DFT results

| formula | symmetry | functional | result |
|---|---|---|---|
| HfVFe4 | F-43m | r2SCAN | N(E$_{F}$) with SOC 0.82 per eV per atom; atomization energy per atom with SOC 4.96 eV/atom |
| Hf$_{2}$Co$_{2}$Ni | Immm, orthorhombic | r2SCAN | N(E$_{F}$) with SOC 0.73 per eV per atom; atomization energy per atom with SOC 5.43 eV/atom |
| SrIrIn | Pnma | r2SCAN | N(E$_{F}$) with SOC 0.47 per eV per atom |
| LaAu$_{3}$Bi | Cmcm, orthorhombic | r2SCAN | N(E$_{F}$) with SOC 0.40 per eV per atom |
| LuOs$_{2}$Si$_{2}$ | I4/mmm, tetragonal | r2SCAN | N(E$_{F}$) with SOC 0.54 per eV per atom; atomization energy per atom with SOC 6.54 eV/atom |
| PdAu$_{8}$Zn$_{2}$ | C2/m, monoclinic | r2SCAN | N(E$_{F}$) with SOC 0.31 per eV per atom |
| Cu$_{2}$Sb$_{2}$S$_{5}$ | C2/m, monoclinic | r2SCAN+rVV10 | N(E$_{F}$) with SOC 0.56 per eV per atom |
| Mg2TiAu3 | P4/mmm | r2SCAN | N(E$_{F}$) with SOC 0.47 per eV per atom |